Simulation summary

Calculations on polar orthorhombic (Pca21) Hf0.5Zr0.5O2 with N on 3.12% of the anion sites and compensating vacancies on 1.56% of the O sites (biaxially strained (-2%) (111) film, one Hf16Zr16O61N2 special quasi-random supercell, monodomain state, direction 1 the long axis and direction 3 the polar axis, with P measured from fluorite) with DFT (LDA) (remark: not checked against measurements) yield a second-order elastic constant C11 of 443 GPa, a second-order elastic constant C22 of 416 GPa, a second-order elastic constant C33 of 408 GPa, a second-order elastic constant C23 of 152 GPa, a second-order elastic constant C13 of 157 GPa and a second-order elastic constant C12 of 196 GPa.

With PBEsol on r2SCAN geometries, we obtain for an additional silver atom in the amorphous HfO2 matrix (charge q = 0, average of all cells) (remark: not checked against measurements; a learned potential made the glass; a lower path may be missing; charge or spin leaves the guest in some cells; may be too low, as a lower state was found) a migration barrier over 10 Å from the lowest-energy site of 2.55 eV.

Calculations on the reaction Si-C + HBr → Si-Br + H-C of one molecule with one Si-C bond in organosilicate glass (SiCOH) with CH2 as a quarter of its bridges (modelled as Si32C16O48H32) (at one 1.85 Å bond picked as typical, with the attacked Si bonded to 2 O and 2 C, and the leaving C to 2 H and 2 Si at angles of 110°, 110° and 111° to the bond) with r2SCAN+rVV10 (remark: this method missed its lab check on reaction energies; the glass is a bond-switching model) yield an energy change on reaction, starting from the free gas and the gas-free glass (negative when favoured) of 0.05 eV.

With DD-RSH-CAM, we obtain for Ca on Al's site in AlSb (space group F-43m) (remark: not converged with the cell's size; spin-orbit coupling matters here, and is left out; a charge may not be stable; this method missed its lab check) a (+/0) CTL above the VBM of 0.03 eV and a (+/0) CTL below the CBM of 1.76 eV.

With DFT-r2SCAN, we obtain for an In atom (bonded to 5 O; to 6 O without the defect; 3.44 Å from the defect) at interstitial H (charge +1; as a hydroxyl; nearest metals Zn at 2.4 Å, In at 2.6 Å, Zn at 2.8 Å, In at 2.9 Å and In at 2.9 Å) in amorphous In-Zn mixed oxide with a molar In-to-Zn ratio of 2:1 (remark: such values missed their lab check, which had only other elements; a learned potential made the glass) a ¹¹⁵In C_Q of -196 MHz and an EFG tensor asymmetry of 0.24.

Calculations on a Ga atom (with a share of the trapped electrons; neighbours O at 1.87, 1.93 and 2.00 Å; nearest metal In at 2.74 Å; 2.22 Å from the defect) at an O vacancy holding one H (charge -1; as H on metal; the missing O was bonded to 1 In, 1 Ga and 2 Zn; nearest metals In at 2.0 Å, Zn at 2.0 Å, Zn at 2.1 Å, Ga at 2.2 Å and Zn at 3.4 Å) in amorphous In-Ga-Zn oxide (In:Ga:Zn = 1:1:2) with r2SCAN ΔSCF (remark: not checked against measurements; a learned potential made the glass; metals trap two of the electrons, and in HSE06 such forms are almost never as stable as charge +1; without the cell's charged background, about 0.2 eV higher per unit of positive charge) yield a Ga 2p chemical shift in binding energy, referenced to the average of all Ga sites in the defect-free film of -0.15 eV.

Calculations on CH3 adsorbed on Al-terminated RuAl(100) precovered with 1.9 dmbd per nm² (1.61 nm² cell, dmbd: 2,3-dimethylbutadiene) with rev-vdW-DF2 (remark: this method missed its lab check on clean surfaces; the clean surface's cell may differ in width) yield a coverage-induced change in adsorption energy from the clean surface (positive if weaker) of 0.02 eV.

With PBEsol ΔSCF on r2SCAN geometries, we obtain for Zn_{Al}-V_{N} in 2H-AlN (charge +2, atom: Al with 4 N at 1.82 to 2.22 Å and 1 Al at 2.64 Å, 2.6 Å from the defect) (remark: such values missed their lab check, which had only other elements) an Al 2p core-level shift (CLS) referenced to the ideal bulk crystal of 1.35 eV.

With DFT-r2SCAN, we obtain for an In atom (bonded to 6 O; 1.81 Å from the defect) at an O vacancy (charge +2; the missing O was bonded to 2 In and 2 Ga; nearest metals In at 1.8 Å, Ga at 2.1 Å, In at 2.2 Å, Ga at 2.6 Å and Ga at 3.4 Å) in amorphous In-Ga oxide (In:Ga = 2:1) (remark: not checked against measurements; a learned potential made the glass; includes a lasting rearrangement of the glass; without the cell's charged background, about 0.2 eV higher per unit of positive charge; with the core hole its sign may differ) an initial-state chemical shift of the In 1s binding energy from its mean in the defect-free film of -0.18 eV and an In 1s binding energy shift without final-state effects, relative to the same atom in the absence of the defect of -0.08 eV.

Calculations on Mn on Ga's site in zinc-blende GaAs (space group F-43m) (charge -1, spin 5/2, about Td symmetry, nucleus: As with 3 Ga at 2.42 Å and 1 Mn at 2.51 Å, 2.51 Å from the atom with the most spin, mean of 4 alike) with DD-PBE0 on HSE06 geometries (remark: the isotropic part lacks core polarization) yield an isotropic part of the ⁷⁵As hyperfine interaction of 6.14 MHz and an axial component T of the As-75 hyperfine tensor (A∥ = a_iso + 2T) of -0.40 MHz.

Calculations on the reaction SiH3Cl* → SiH3* + Cl* on Ni/Si-terminated NiSi(111) precovered with 2.6 PF3 per nm² (1.16 nm² cell) with harmonic transition-state theory on RPBE//rev-vdW-DF2 (remark: an adsorbed state may be short-lived; the reactant is unbound in this method, so this means little) yield a 200 °C forward rate constant, log10(k/s⁻¹) of 3.8, a 300 °C forward rate constant, log10(k/s⁻¹) of 5.2 and a 400 °C forward rate constant, log10(k/s⁻¹) of 6.2.

Calculations on Nb_{Hf}-Sn_{Hf} in monoclinic HfO2 (charge 0, spin 1/2, about C1 symmetry, nucleus: Hf with 7 O at 2.05 to 2.26 Å, 4.04 Å from the atom with the most spin) with PBEsol on HSE06 geometries yield a Voronoi spin population of the atom of 0.005 electrons.